Simulation summary

| crystal | space group | functional | lowest optical phonon frequency at Γ (imaginary shown as negative) [cm-1] |
|---|---|---|---|
| Zr2PdLi3Al2 | P3m1, #156 | MACE-MPA-0 (machine-learned potential) | 73.36 |